Task: estimate the r²SCAN+rVV10 result for a gain peak (mostly the antisymmetric deformation of CH3 bonded to three Mo) in the infrared difference spectrum (after less before, reacting groups only, field normal to the surface, 20 cm-1 line width) of the step NMe2* → NMe* + CH3* (earlier: NMe2 is adsorbed alone) on clean Mo(110) (1.1 nm² cell) (remark: not checked against measurements; the product may have lower forms).
Answer: ΔIIR gained per cell (equal-height single line) 3.3 km/mol

Task: estimate the r²SCAN+rVV10 result for a gain peak (mostly the N-H stretch of weakly hydrogen-bonded NH2 bonded to Hf and Si) in the infrared difference spectrum (after less before, reacting groups only, field normal to the surface, 20 cm-1 line width) of the step N-H* + Hf(NEtMe)4 → N-Hf(NEtMe)3* + HNEtMe on α-cristobalite SiO2(101) surface with 4.9 NH2/nm² (1.6 nm² cell) (remark: not checked against measurements; one of several forms of this termination; the product may have lower forms).
Answer: ΔIIR gained per cell (equal-height single line) 21 km/mol